Simulation summary

compound & symmetry & case & functional & remark & result \\
\hline
Magnéli phase V$_5$O$_9$ & No. 2 & - & r2SCAN+U (on a learned potential's structures, which DFT didn't relax again where its forces were small, with any size correction from that potential's own relaxations) & - & 3D O vacancy migration barrier 1.30 eV \\
tetragonal Al$_4$Zn$_5$ & No. 139 & - & r2SCAN & - & heat of formation 0.04 eV/atom \\
(11-20) hexagonal Nb$_3$Te$_4$ surface & No. 176 & - & PBEsol & - & surface energy γ 0.73 J/m^2 \\
(110) cubic Zn$_8$TeSe$_7$ surface & No. 216 & - & HSE06, as a correction to r2SCAN & - & electron affinity χ calculated with HSE06 4.05 eV; IP (HSE06, most stable facet) 6.11 eV \\
AgIn2AsS2 & I-4m2 & neutral In vacancy & r2SCAN+rVV10 & - & ΔM$_{tot}$ per vacancy 0.00 μ_B \\
Sc2OsIr & Fm-3m & - & r2SCAN & - & shear modulus 86 GPa; elastic modulus 222 GPa \\
orthorhombic Pd$_4$Ca$_3$Ge$_4$ & No. 71 & - & r2SCAN & - & B$_0$ 84 GPa \\
(011) orthorhombic CrNiO$_4$ surface & No. 63 & slab: large & learned potential, on a structure that it relaxed and DFT didn't & - & MLIP adsorption energy of H (MLIP-relaxed structure, no DFT relaxation) -0.95 eV; MLIP adsorption energy of S (MLIP-relaxed structure, no DFT relaxation) 0.97 eV; adsorption energy of H relative to that of S from a machine-learned potential, on a structure relaxed with that potential rather than DFT -1.93 eV \\
KSb2Se4 & P-1 & - & r2SCAN+rVV10 & - & mean atomic volume 29.1 Å³ per atom \\
monoclinic SnGe$_2$O$_6$ & No. 15 & neutral oxygen-site vacancy & HSE06 & - & ΔM$_{tot}$ per vacancy 0.00 μ_B \\
(10-10) hexagonal AlCr$_3$C$_2$ surface & No. 194 & - & the study of adsorption in HSE06+D4 (starting from r2SCAN's structures) & - & oxygen adsorption energy E$_{ads}$ at the HSE06-D4 level -1.40 eV \\
orthorhombic IrNd$_3$Si$_2$ & No. 62 & neutral neodymium-site vacancy & r2SCAN & 4f moments left out & ΔM$_{tot}$ per vacancy 0.00 μ_B \\
monoclinic AlSb$_{24}$As$_7$S$_{48}$ & No. 8 & - & HSE06 & - & theoretical band gap in the presence of spin-orbit coupling 1.94 eV \\
monoclinic Be$_2$MgTe$_3$ & No. 9 & - & r2SCAN+rVV10 & - & hydrogenic donor binding energy 81.5 meV; donor Bohr radius 10.7 Å; static relative permittivity ε$_r$ screening a point charge 8.2 \\
hexagonal AlZr$_2$B$_6$ & No. 191 & - & r2SCAN & - & shear modulus 153 GPa; elastic modulus 372 GPa \\
orthorhombic Zn$_2$CdTeSe$_2$ & No. 36 & - & r2SCAN+rVV10 & - & theoretical band gap 1.52 eV \\